Compound; Symmetry; System; Theory; Computed band gap [eV]
Ga2NiRh3; P-3m1; -; r²SCAN; 0.0
α-NbPt3; -; +1% (100) biaxial strain; PBEsol; 0.0